1. Ge₃MoO₉ (#1): DFT-r2SCAN formation energy per atom -1.77 eV atom⁻¹